Computed values

Q: What does DFT-r2SCAN give for monoclinic Mg8Cd2Se3STe6 in Pm, no. 6?
A: The computed band gap is 1.70 eV.

Task: estimate the DFT-HSE06 result for hexagonal indium gallium oxide (InGaO3) in P61, no. 169 (-1% uniaxial deformation along [0001]).
Answer: computed band gap 3.65 eV
Measurements on unstrained InGaO3 (β-Ga2O3 type, C2/m) find a band gap of 3.3 eV (approximate).